Computed values

r²SCAN predicts that rhombohedral BaScB2O6 (space group R-3, No. 148) has a density of states within about 0.2 eV of the Fermi level of 0.467 states/eV per atom, a shear modulus (Hill average) of 28.25 GPa, a Young's modulus (Hill average) of 76.28 GPa, an elastic constant C11 of 197.3 GPa, an elastic constant C12 of 79.38 GPa and an elastic constant C13 of 50.22 GPa.

SOGGA predicts that orthorhombic HfTi2O (space group Cmmm, No. 65) has a density of states within about 0.2 eV of the Fermi level of 0.517 states/eV per atom, a mean Fermi velocity of 3.272 10⁵ m/s, a Drude plasma energy (mean over directions) of 3.565 eV and a resistivity times mean free path, ρλ (mean over directions) of 15.84 10⁻¹⁶ Ω m².

r2SCAN-L gives tetragonal Rh2GaB2 (space group I4/mmm, No. 139) a density of states within about 0.2 eV of the Fermi level of 0.331 states/eV per atom.

TASK predicts that tetragonal BaRhCoP2 (space group I-4m2, No. 119) (on the lattice of BaRhCoAs2) has a density of states within about 0.2 eV of the Fermi level of 0.454 states/eV per atom, a spin polarisation near the Fermi level of 41.15 % and a largest spin moment on one atom of 1.131 μB.